We ran HSE06 (partly with r2SCAN force constants) + T-matrix and Boltzmann transport on the Ca(Si) defect in 3C-silicon carbide (F-43m) (q = -1, S = 1/2, n_def = 1 × 10²⁰ cm⁻³, no scattering by free electrons or holes) (remark: the same calculation in r2SCAN missed its lab check on dopants that give free carriers; the defect's scattering is probably a little low; leaves out scattering by the defect's spin or reorientation; may not be converged in the phonon mesh; from a small supercell, whose images affect the defect strongly) and found that its lattice contribution to thermal conductivity at 300 K including boundary scattering with Lb = 20 nm is 30.2 W m-1 K-1, its lattice contribution to thermal conductivity at 300 K including boundary scattering with Lb = 100 nm is 64.8 W m-1 K-1 and its lattice contribution to thermal conductivity at 300 K including boundary scattering with Lb = 1000 nm is 105 W m-1 K-1.